First-principles data

We ran r²SCAN on ordered Sn-for-Ru substitution (1 per 16 Ru sites) in Ru (P6$_{3}$/mmc) (neutral Ru15Sn cell of symmetry P-6m2, in tension along [0001], other stresses relaxed) (remark: run without spin, though a magnetic state lies lower at the highest stress) and found that its lateral strain ε$_{lat}$ parallel to [2-1-10] at 11.2% axial extension is -2.2 %, its lateral strain ε$_{lat}$ parallel to [2-1-10] at 12.5% axial extension is -2.4 %, its lateral strain ε$_{lat}$ parallel to [2-1-10] at 15% axial extension is -2.8 % and its lateral strain ε$_{lat}$ parallel to [2-1-10] at 17.5% axial extension is -3.2 %.